Calculated properties

r²SCAN predicts that SrSF in Cmce, No. 64 has a degree of elongation of the equilibrium particle shape of 1.01, a flatness of the minimum-surface-energy crystal shape of 1.11, a fractional area of the dominant set of symmetry-equivalent faces on the Wulff polyhedron of 63 %, an area-averaged γ of the equilibrium crystal shape (ECS) of 0.56 J m⁻², a formation energy ΔEf for a 5 nm crystallite of -2.845 eV/atom and a Wulff shape sphericity Ψ of 0.93.

r²SCAN gives YAl₂ in Fd-3m, No. 227 a G-modulus of 68 GPa and a Young's modulus E of 162 GPa.

r²SCAN gives Sr2Bi2O7 in Fd-3m a density ρ of 6.98 g/cm3, an energy above the convex hull of competing phases of 35 meV/atom, a cohesive energy (E_coh) of 4.39 eV/atom and a N(EF) of 0.16 per eV per atom.

r²SCAN predicts that Na₃SbO₄ in P2/c, No. 13 has an ε∞ (r2SCAN) of 3.01.

the study of adsorption in HSE06+D4 (starting from r2SCAN's structures) gives the (11-21) surface of W2C in P-31m an adsorption energy of hydrogen from HSE06 with the D4 dispersion correction of -1.20 eV.

r²SCAN gives RhPdIn₂ in Fm-3m, No. 225 a G-modulus of 33 GPa and a Young's modulus E of 92 GPa.

r²SCAN gives 2H-LiTaS₂ a heat of formation of -1.4 eV/atom.

r²SCAN predicts that Au₂InAl₂Sn in Cmc2₁, No. 36 has a bulk modulus B0 of 93 GPa.

r2SCAN+U gives Ba₁₆LaCu₇NbTe₇O₄₈ in Cmmm, No. 65 a cell volume per atom of 14 Å3/atom.

r2SCAN+rVV10 predicts that Li₄RhH₅ in I4/m, No. 87 (face: (0 0 1)) has a contribution of {001} to the surface area of the equilibrium crystal shape (ECS) of 1 %.

r²SCAN predicts that H at an interstitial site (Hᵢ) in Fe₁₃Si₃ in Pm-3m, No. 221 (remark: in a cell of 16 atoms) has a binding energy (BE) of one additional H atom of -0.42 eV and an effective volume of one added hydrogen atom of 3.0 Å³.

r2SCAN+rVV10 predicts that ordered Hg₀.₃₁₂₅Cd₀.₆₈₇₅P₂ in P1, No. 1 has a density ρ of 4.87 g/cm3, an energy above the convex hull of competing phases of 17 meV/atom and a cohesive energy (E_coh) of 2.87 eV/atom.

r²SCAN predicts that CsPt₂Ge₂ in Fmmm, No. 69 has a bulk modulus B0 of 36 GPa.

r²SCAN gives Ti₇TaO₁₆ in P-42m, No. 111 a calculated Eg of 0.0 eV.

r2SCAN+rVV10 gives Sn₈Ge₂₃TcTe₃₂ in Cm, No. 8 a largest atomic magnetic moment of 3.42 μB, a saturation magnetic polarisation Js of 0.00 T and an energy advantage of parallel spin alignment over the best alternative arrangement of -62 meV per magnetic atom.

r²SCAN gives Ru3Al2Ge2 in I4/mmm a cell volume per atom of 14 Å3/atom.